Task: estimate the DFT (PBEsol) result for W6Mo intermetallic [Fmmm] (under biaxial strain of -2% in the (010) plane).
Answer: electronic DOS in a window of about ±0.2 eV centered on the Fermi energy 0.491 states/eV per atom, E_strain 23.04 meV atom⁻¹ and mean in-plane stress (negative in compression) -12.11 GPa

Q: What does PW91 give for NbWMo intermetallic [P3m1]?
A: The cell volume per atom is 17 Å^3/atom.